Computed values

At the DFT (r2SCAN) level, SrSbAsO₆ (P312) shows an average volume per atom of 14 Å³ per atom.